Computed values

With r²SCAN+D3(BJ)-ATM, we obtain for an In_Ga center in ordered Ga0.4Al0.6 [C2/m] (site fraction 1/12) (remark: doubtful) a D(E) averaged from about 0.4 eV below to about 0.4 eV above EF of 0.337 states/eV per atom.
With revPBE, we obtain for Ti2Zr3N5 [Immm] a D(E) averaged from about 0.4 eV below to about 0.4 eV above EF of 0.391 states/eV per atom.
Calculations on Cr3CuC [Pm-3m] with DFT (PBE) (remark: doubtful: the average over energy may be far from the value at the Fermi level itself, and can even change the other way) yield a D(E) averaged from about 0.4 eV below to about 0.4 eV above EF of 1.294 states/eV per atom.
With DFT (PBE), we obtain for a Mn_Ru center in RuNiSi4 [P4/mmm] (site fraction 1/4) a D(E) averaged from about 0.4 eV below to about 0.4 eV above EF of 0.416 states/eV per atom, a spin polarization near the Fermi level of -11.25 %, a net spin magnetic moment per cell of 1.239 Bohr magnetons and a largest local spin magnetic moment μ_spin of 1.167 Bohr magnetons.
Calculations on MoCrB8 [C2/m] with DFT (PBE) yield a D(E) averaged from about 0.4 eV below to about 0.4 eV above EF of 0.126 states/eV per atom.
Calculations on TiNbSi4 [Amm2] with AM05 yield a D(E) averaged from about 0.4 eV below to about 0.4 eV above EF of 0.396 states/eV per atom.
With DFT-LDA, we obtain for a Cd_Mg center (next to 2 Cu and 10 Mg) in Mg6CuSb [Amm2] (16.7% Cd doping) a D(E) averaged from about 0.4 eV below to about 0.4 eV above EF of 0.334 states/eV per atom.
Calculations on a V_P[0] center (next to 6 Ti) in TiWCP [P-6m2] (cell size N_atoms = 32) with DFT (PBE) yield a D(E) averaged from about 0.4 eV below to about 0.4 eV above EF of 0.456 states/eV per atom.